Calculated properties

| Crystal | Space group | Method | Computed band gap [eV] | measured |
|---|---|---|---|---|
| triclinic Ag2Au7Zn2 | P-1 | r²SCAN | 0.00 | - |
| hexagonal Ba3AlN3 | P63/m | HSE | 1.11 | - |
| tetragonal HfGeS | P4/nmm | HSE | 0.00 | - |
| sudovikovite (platinum(IV) selenide) | - | HSE | 0.00 | PtSe2 (1T, P-3m1): band gap 0.62 eV (film, bilayer, scanning tunneling spectroscopy) |
| LaYSc | P3m1 | r²SCAN | 0.00 | - |
| triclinic Li2FeTeO6 | P1 | r2SCAN+U | 0.52 | - |
| orthorhombic LaIrCuIn5 | Imm2 | r²SCAN | 0.00 | - |
| scheelite strontium tungsten oxide | - | HSE | 6.07 | - |
| monoclinic La3Pd3Si | C2/m | r²SCAN | 0.00 | - |
| monoclinic C11H19NO5 | P21 | HSE | 6.37 | - |
| orthorhombic Ba2Ga3Ge | Fmmm | r²SCAN | 0.00 | - |
| trigonal Sr3FeGe2O9 | P-3m1 | HSE | 0.00 | - |
| AuScSnSe3 | Pnma | r2SCAN+rVV10 | 0.61 | - |
| orthorhombic Ba6Mn5OS15 | C2221 | HSE | 0.53 | - |
| monoclinic AuO | P21/c | HSE | 0.96 | - |
| monoclinic Cs2Bi2PaS6 | C2/m | HSE | 2.03 | - |
| cubic Ra2ScIrO6 | Fm-3m | HSE | 0.77 | - |
| monoclinic Mg2Nb2MoO8 | C2/c | HSE | 1.36 | - |
| Sr2CaSn2 | P4/mbm | HSE | 0.00 | - |
| triclinic RbKSiTe3 | P-1 | r2SCAN+rVV10 | 1.51 | - |
| FrGaH3 | C2/m | HSE | 3.76 | - |
| K3PdHS2O6Cl2 | Cmc21 | HSE | 3.68 | - |
| tetragonal Li4MnCl6F | I-4m2 | HSE | 1.38 | - |
| Eu2SiS4 | P21 | r²SCAN | 0.36 | - |
| trigonal Cs3Ag2VCl9 | P-3m1 | HSE | 0.00 | - |
| monoclinic RbLiPbO2 | C2/m | HSE | 3.36 | - |
| cubic Cs2CaGeBr6 | Fm-3m | HSE | 4.05 | - |
| tetragonal CuNiS2 | I-42d | r²SCAN | 0.00 | - |
| CsZrF5 | P4/mmm | HSE | 8.23 | - |
| orthorhombic La4AlSn3 | Pmm2 | r²SCAN | 0.00 | - |
| orthorhombic La6IrPd5 | Immm | r²SCAN | 0.00 | - |
| CaVP2O7 | P-1 | HSE | 4.23 | - |